First-principles data

the tetragonal BeZnSn2As4(100) surface in I-42m (8.7 Å film) was studied in PET-MAD-S 1.6 (machine-learned potential), where its surface energy σ equals 0.99 J/m².
Within DFT-LDA, Br substituting for Se (4-fold site) in CuSe in Cmcm (1 in 18) is found to have an average DOS within approximately ±0.4 eV of the Fermi level of 0.420 states/eV per atom.
Within HSE06 hybrid DFT, rhombohedral Pb4CdS3Se2 in R3m is found to have a volume of 26.3 Å3/atom.
Within PET-OMat-S (machine-learned potential), Ge5SSe3Te in R3m (remark: without LO-TO splitting) is found to have an ω_max(Γ) of 245 cm-1.
Within HSE06 hybrid DFT, H at the O position (H_O) in pyrite-type stannic oxide (1 in 16) is found to have a computed max. energy gap near E_F of 3.060 eV and a computed ε(lowest unoccupied) − ε(highest occupied) of 0.000 eV. In experiments on undoped SnO2 (P42/mnm), the band gap is 3.6 eV (bulk).
Within DFT-LDA, chromium gallium carbide MAX phase is found to have an average DOS within approximately ±0.4 eV of the Fermi level of 0.914 states/eV per atom.
Within r2SCAN meta-GGA, the tetragonal MgLaCu2Al(100) surface in I-4m2 (6.2 Å film) is found to have an average nearest-neighbor distance of 2.618 Å, a vertical distance between the film's topmost and bottommost nuclei of 4.302 Å and a minimum atomic pair distance r_min of 2.441 Å.
Within PET-MAD-S 1.6 (machine-learned potential), Pb substituting for Sc in CaScCuS3 in Cmcm (1 in 6) is found to have a substitutional energy of 4.94 eV.
hexagonal Mg2Mo3O8 in P63mc was studied in vdW-DF2 (remark: doubtful: it includes the strain energy of another functional's geometry), where its E_f equals -2.51 eV atom⁻¹.
Within vdW-DF2, the hexagonal MgCuP(11-20) surface in P63mc (5.9 Å film) (remark: doubtful: it includes the strain energy of another functional's geometry) is found to have a surface energy σ of 0.33 J/m².
Within MS-PBEl, triclinic La2Y3ScTe6 in P-1 is found to have an average DOS within approximately ±0.4 eV of the Fermi level of 0.666 states/eV per atom.
Within vdW-DF3-opt2, a (010) film of ScPdAu4 (about 9 Å thick (on the ordered crystal's own axes)) is found to have an E_vac − E_F of 5.16 eV.
Sb at the Sn position (Sb_Sn) (4-fold site) in tetragonal Ba2Ag4Sn3Bi in P-4m2 (1 in 12) was studied in mBEEF, where its average DOS within approximately ±0.4 eV of the Fermi level equals 0.444 states/eV per atom.
the tetragonal MnPd8(110) surface in I4/mmm (11.6 Å film) was studied in HSE06 hybrid DFT, where its net magnetization equals 0.81 Bohr magnetons per atom.
Within HISS, In at the Ga position (In_Ga) (site 3 of 3) in orthorhombic Sr2IrPt3Ga4 in C222 (1 in 12) is found to have an average DOS within approximately ±0.4 eV of the Fermi level of 0.320 states/eV per atom.
Within r2SCAN meta-GGA, TiNb3MoNi in I4/mmm is found to have a volume of 16.1 Å3/atom.
A neutral Zn-site vacancy (V_Zn) in rhombohedral Zn2In3AlO8 in R-3m (28-atom cell) was studied in HSE06 hybrid DFT, where its computed max. energy gap near E_F equals 1.619 eV, its computed ε(lowest unoccupied) − ε(highest occupied) equals 1.619 eV, its total spin moment per cell equals 2 μB and its largest local spin magnetic moment μ_spin equals 0.628 μB.
the orthorhombic lithium superoxide(001) surface in Pbca (3.7 Å film) was studied in HSE06 hybrid DFT, where its valence band maximum below the vacuum level equals 7.38 eV.
the rhombohedral Sc4Ru2PdGa(11-20) surface in R-3m (4.5 Å film) was studied in HSE06 hybrid DFT, where its average DOS within approximately ±0.2 eV of the Fermi level equals 0.577 states/eV per atom.
the tetragonal FePdAl2(110) surface in P4/mmm (6.2 Å film) was studied in AM05 (remark: doubtful: it includes the strain energy of another functional's geometry), where its surface energy σ equals 2.21 J/m².
Within DFT (PBEsol), Co10InRh3Ni2 in Pm is found to have an average distance from In to its 12 nearest neighbors of 2.643 Å and an average distance from Rh to its 12 nearest neighbors of 2.595 Å.
V substituting for In (6-fold site) in In3S4 in I41/amd (1 in 12) was studied in r2SCAN meta-GGA (remark: doubtful: it includes the strain energy of another functional's geometry), where its substitutional energy equals -1.72 eV.
Within LDA+U, Hf substituting for Bi in a sheet of NiBi2F8 (1 in 6) (remark: not the ground state) is found to have an E_vac − E_F of 4.55 eV.
Mg at the Al position (Mg_Al) (site 2 of 3) in orthorhombic InAl6N7 in Imm2 (16.7% Mg) was studied in SCAN, where its total spin moment per cell equals 1 μB and its largest local spin magnetic moment μ_spin equals 0.422 μB.